Computed values

We ran PBEsol on HSE06 geometries on the B–vacancy complex (B_Si–V_O) in alpha-quartz SiO2 (P3221) (charge 0, spin 1/2, about C1 symmetry, nucleus: O with 1 B at 1.36 Å and 1 Si at 1.62 Å, 3.55 Å from the atom with the most spin) and found that its isotropic part of the ¹⁷O hyperfine tensor is -7.31 MHz, its oxygen-17 anisotropic hyperfine constant b, defined by A∥ = a + 2b is -1.51 MHz, its ¹⁷O nuclear quadrupole coupling e²Qq/h is -5.51 MHz and its ∫(ρ↑ − ρ↓) dV over the atom's Voronoi cell is 0.017 electrons.

When interstitial O next to interstitial O in bixbyite In2O3 (Ia-3) (charge +1, spin 1/2, about C1 symmetry, nucleus: O with 1 O at 1.33 Å and 2 In at 2.20 to 2.31 Å, part of the defect and with the most spin) is calculated with HSE, the isotropic part of the ¹⁷O hyperfine tensor is -50.0 MHz, the oxygen-17 anisotropic hyperfine constant b, defined by A∥ = a + 2b is -100 MHz, the ¹⁷O nuclear quadrupole coupling e²Qq/h is 14.5 MHz, the asymmetry parameter of the electric-field-gradient (EFG) tensor is 0.84, the ∫(ρ↑ − ρ↓) dV over the atom's Voronoi cell is 0.570 electrons and the s-orbital spin population in the atom's PAW sphere is 0.010 electrons.

When Al-site As in α-Al2O3 (charge -3, spin 1/2, about C1 symmetry, nucleus: O with 4 Al at 1.83 to 2.00 Å, 2.89 Å from the atom with the most spin) is calculated with HSE (remark: this charge is never the stable one), the isotropic part of the ¹⁷O hyperfine tensor is -65.4 MHz, the oxygen-17 anisotropic hyperfine constant b, defined by A∥ = a + 2b is -6.22 MHz, the ¹⁷O nuclear quadrupole coupling e²Qq/h is 2.21 MHz, the asymmetry parameter of the electric-field-gradient (EFG) tensor is 0.12, the ∫(ρ↑ − ρ↓) dV over the atom's Voronoi cell is 0.065 electrons and the s-orbital spin population in the atom's PAW sphere is 0.007 electrons.

We ran HSE on Zr-site La in baddeleyite (ZrO2) (charge +2, spin 3/2, about C1 symmetry, nucleus: O with 1 O at 2.10 Å and 4 Zr at 2.22 to 2.45 Å, 7.07 Å from the atom with the most spin) (remark: a lower, rearranged state exists) and found that its isotropic part of the ¹⁷O hyperfine tensor is -24.3 MHz, its oxygen-17 anisotropic hyperfine constant b, defined by A∥ = a + 2b is -24.6 MHz, its ¹⁷O nuclear quadrupole coupling e²Qq/h is -7.34 MHz, its asymmetry parameter of the electric-field-gradient (EFG) tensor is 0.04, its ∫(ρ↑ − ρ↓) dV over the atom's Voronoi cell is 0.458 electrons and its s-orbital spin population in the atom's PAW sphere is 0.012 electrons.

We ran HSE on the N–vacancy complex (N_O–V_O) in B4 ZnO (charge 0, spin 1/2, about Cs symmetry, nucleus: O with 4 Zn at 1.94 to 1.99 Å, 1.94 Å from the atom with the most spin, mean of 2 alike, the lower in isotropic coupling's size of 2 such) (remark: this charge is never the stable one) and found that its isotropic part of the ¹⁷O hyperfine tensor is -15.0 MHz, its oxygen-17 anisotropic hyperfine constant b, defined by A∥ = a + 2b is -3.33 MHz, its ¹⁷O nuclear quadrupole coupling e²Qq/h is -0.91 MHz, its asymmetry parameter of the electric-field-gradient (EFG) tensor is 0.17, its ∫(ρ↑ − ρ↓) dV over the atom's Voronoi cell is 0.021 electrons and its s-orbital spin population in the atom's PAW sphere is 0.002 electrons.

We ran PBEsol on HSE06 geometries on Ga-site Na in beta-Ga2O3 (C2/m) (charge -1, spin 1/2, on the Ga site with 6 O at a mean 2.00 Å, about C1 symmetry, nucleus: O with 3 Ga at 1.84 to 1.97 Å, 2.8 Å from the atom with the most spin) and found that its isotropic part of the ¹⁷O hyperfine tensor is -11.2 MHz, its oxygen-17 anisotropic hyperfine constant b, defined by A∥ = a + 2b is -14.7 MHz, its ¹⁷O nuclear quadrupole coupling e²Qq/h is 3.59 MHz and its ∫(ρ↑ − ρ↓) dV over the atom's Voronoi cell is 0.093 electrons.

When Al on Hf's site in HfO2 (Pca21) (charge +1, spin 1, about C1 symmetry, nucleus: O with 1 Al at 2.02 Å and 2 Hf at 2.16 to 2.31 Å, with the most spin, mean of 2 alike) is calculated with r2SCAN on HSE06 geometries (remark: a lower, rearranged state exists; the electron may be partly the host's own; in a test radical the isotropic part was over 25% off the all-electron value), the isotropic part of the ¹⁷O hyperfine tensor is -45.7 MHz and the oxygen-17 anisotropic hyperfine constant b, defined by A∥ = a + 2b is -55.3 MHz.

We ran PBEsol on HSE06 geometries on Si-site Al in sinoite (Si2N2O) (charge 0, spin 1/2, about C1 symmetry, nucleus: O with 2 Si at 1.61 to 1.64 Å, 2.72 Å from the atom with the most spin) and found that its isotropic part of the ¹⁷O hyperfine tensor is -1.84 MHz, its oxygen-17 anisotropic hyperfine constant b, defined by A∥ = a + 2b is -4.86 MHz, its ¹⁷O nuclear quadrupole coupling e²Qq/h is -5.00 MHz and its ∫(ρ↑ − ρ↓) dV over the atom's Voronoi cell is 0.028 electrons.

When Hf-site Fe in ordered Hf0.5Zr0.5O2 (Pc) (polar orthorhombic phase, Hf and Zr in alternate (001) planes, charge -1, spin 5/2, about C1 symmetry, nucleus: O with 1 Fe at 1.97 Å, 1 Hf at 2.14 Å and 1 Zr at 2.14 Å, 1.97 Å from the atom with the most spin) is calculated with HSE, the isotropic part of the ¹⁷O hyperfine tensor is -12.0 MHz, the oxygen-17 anisotropic hyperfine constant b, defined by A∥ = a + 2b is -2.20 MHz, the ¹⁷O nuclear quadrupole coupling e²Qq/h is 2.26 MHz, the asymmetry parameter of the electric-field-gradient (EFG) tensor is 0.85, the ∫(ρ↑ − ρ↓) dV over the atom's Voronoi cell is 0.143 electrons and the s-orbital spin population in the atom's PAW sphere is 0.008 electrons.

We ran DD-PBE0 on HSE06 geometries on Zn-site Li in InGaZnO4 (P2/m) (Ga and Zn ordered in rows, charge 0, spin 1/2, about C1 symmetry, nucleus: O with 1 Ga at 1.91 Å, 1 Li at 2.03 Å and 1 Zn at 2.03 Å, with the most spin) and found that its isotropic part of the ¹⁷O hyperfine tensor is -49.9 MHz, its oxygen-17 anisotropic hyperfine constant b, defined by A∥ = a + 2b is -127 MHz, its ¹⁷O nuclear quadrupole coupling e²Qq/h is -13.8 MHz and its ∫(ρ↑ − ρ↓) dV over the atom's Voronoi cell is 0.843 electrons.

We ran HSE on an interstitial O atom in 4H-SiC (4H polytype, charge +1, spin 1/2, about Cs symmetry, nucleus: O with 1 C at 1.39 Å and 2 Si at 1.76 Å, part of the defect, 1.39 Å from the atom with the most spin) and found that its isotropic part of the ¹⁷O hyperfine tensor is -3.44 MHz, its oxygen-17 anisotropic hyperfine constant b, defined by A∥ = a + 2b is -10.1 MHz, its ¹⁷O nuclear quadrupole coupling e²Qq/h is 9.99 MHz, its asymmetry parameter of the electric-field-gradient (EFG) tensor is 0.31, its ∫(ρ↑ − ρ↓) dV over the atom's Voronoi cell is 0.054 electrons and its atomic p spin population ρp (PAW sphere) is 0.032 electrons.

We ran PBEsol on HSE06 geometries on the vacancy–H complex (V_O–H_i) in hafnon (HfSiO4) (charge -2, spin 1/2, about C1 symmetry, nucleus: O with 1 Si at 1.62 Å and 2 Hf at 2.17 to 2.19 Å, 3.7 Å from the atom with the most spin) and found that its isotropic part of the ¹⁷O hyperfine tensor is -10.0 MHz, its oxygen-17 anisotropic hyperfine constant b, defined by A∥ = a + 2b is -2.43 MHz, its ¹⁷O nuclear quadrupole coupling e²Qq/h is -2.60 MHz and its ∫(ρ↑ − ρ↓) dV over the atom's Voronoi cell is 0.042 electrons.